Task: estimate the CCSD(T)//ωB97X-D3(BJ) result for Cl-atom loss on electron ionization of gaseous MoCl(NH$_2$) (products: Mo(NH$_2$)⁺ + Cl + 2 e⁻) (remark: not checked against measurements).
Answer: thermodynamic threshold energy at 0 K 11.18 eV

Q: What does r2SCAN give for the neutral N vacancy in molybdenum mononitride (MoN) (Pnma, No. 62) (N chemical potential set to that of the pure element) (remark: not checked against measurements; the defect's cell may have distorted, which slightly raises its energy)?
A: The formation energy E$_f$ is 2.12 eV.

Task: estimate the TASK on r2SCAN geometries result for the P-4m2 phase of Si$_3$Ge with aluminum substituted for 0.694% of its silicon atoms (2.5×10²⁰ dopants per cm³) (ordered alloy, periodic array of neutral dopants, site beside 2 Si and 2 Ge, at the undoped r2SCAN lattice, site symmetry mm2, no spin-orbit coupling) (remark: not checked against measurements; another form is close in energy, and other methods may prefer it).
Answer: penetration of the Fermi level into the valence band 0.170 eV and distance of the Fermi level below the bottom of the conduction band 0.887 eV

Q: What does rev-vdW-DF2 give for an adsorbed Mo monomer on fully H-capped Si(110) (one H per topmost Si) (any adsorbate–surface reaction included) (remark: the same calculation in r2SCAN+rVV10 missed its lab check; it reacts with the surface, and a lower structure may well be missing)?
A: The E$_{bind}$ vs. free atom (> 0 if bound) is 3.69 eV.

Task: estimate the transition-state theory on RPBE with r2SCAN+rVV10's prefactor result for an isolated Cu adatom on one Pd layer pseudomorphic with Ru(0001) (remark: not checked against measurements; the added element's arrangement is assumed; only a scale, as the barrier is under 3 kT).
Answer: single-path hopping rate in the most favorable direction at 100 °C 1.7e+11 s⁻¹, single-path hopping rate in the most favorable direction at 250 °C 3.4e+11 s⁻¹ and single-path hopping rate in the most favorable direction at 400 °C 5.1e+11 s⁻¹

Task: estimate the HSE06-D3(BJ)//r2SCAN+rVV10 result for Mo(CO)6 adsorbed on a full inhibitor layer of pivalic acid (bound by tBuCOOH + OH* → C5H9O2* + H2O; 3.6 per nm²) on a-Al$_2$O$_3$ with a surface OH coverage of 7.2 per nm² (1.11 nm² surface unit cell) (remark: not checked against measurements; one patch of a glass that a learned potential made; the slab has a lower form).
Answer: non-dissociative adsorption energy (negative if bound) -0.40 eV

Task: estimate the PBE0-D3(BJ)//ωB97X-D3(BJ) result for the gas-phase protolysis CoCp2 + HCOOH → Co(HCOO)Cp + CpH (remark: the same calculation in ωB97M-V missed its lab check on transition metals' reaction enthalpies).
Answer: ΔH$_r$(T = 298 K) 15.2 kJ mol⁻¹

Q: What does rev-vdW-DF2//r2SCAN+rVV10 give for 3-hexyne adsorbed on AlN(0001) with 3/4 ML NH$_2$ and 1/4 ML NH$_3$ on the top-layer Al atoms (1.00 nm² surface unit cell) (remark: not checked against measurements; the polar slab has an unscreened field)?
A: The non-dissociative adsorption energy (negative if bound) is -0.47 eV.

Task: estimate the r2SCAN+rVV10 result for the reaction Mg-O + H2O → Mg-OH + H-O of one molecule with one Mg-O bond in vitreous MgSiO$_3$ (at one 1.97 Å bond picked for a low transition state and for a low product, with the attacked Mg bonded to 4 O, and the leaving O to 1 Si and 2 Mg at angles of 91° and 141° to the bond, with the molecule beside it, before it reacts) (remark: a learned potential made the glass; other bonds change too).
Answer: distance between the attacked Mg and the leaving O 1.94 Å, Mg(attacked)–O(molecule) distance 2.10 Å, distance between the O of the molecule and the transferred H 0.98 Å and d(O_leaving–H_transferred) 2.59 Å

Q: What does r2SCAN give for [100](010) slip in titanium disilicide (TiSi$_2$) (Cmcm, No. 63) (slip between atomic layers separated by 1.58 Å, b > c > a) (remark: not checked against measurements; this method probably overstates the magnetism; the true top may lie between two points)?
A: The γ$_{usf}$ with in-plane atomic positions held fixed and relaxation along the plane normal is 2128 mJ/m², the position of the unstable stacking fault as a fraction of the slip vector (normal relaxation only) is 0.37 and the ideal shear strength (atoms relaxed only normal to the slip plane) is 28.52 GPa.

Task: estimate the r2SCAN result for an excess oxygen atom in a-W$_{36}$Si$_{14}$N$_{50}$ (in one cell, at the highest saddle of the easiest endless path, with nearby atoms Si 1.64, Si 1.66, N 2.16 Å away) (remark: a learned potential made the glass).
Answer: imaginary vibrational frequency of O in the fixed host (lowest of three modes) 181 cm⁻¹, O vibrational frequency (host atoms fixed, middle of three modes) 502 cm-1 and ν$_{max}$ of the three O modes (host fixed) 965 cm-1

Task: estimate the PBEsol on HSE06 geometries result for a Fe interstitial defect in β-silicon nitride (P6$_3$/m, No. 176) (charge +1, spin 3/2, about S6 symmetry, nucleus: Fe with 6 N at 2.44 Å, part of the defect and with the most spin) (remark: transition-metal guests' couplings missed their lab check; the orbital term is left out, and may be large).
Answer: A$_{iso}$(⁵⁷Fe) -12.3 MHz and iron-57 axial hyperfine constant (A∥ − A$_{iso}$)/2 -0.02 MHz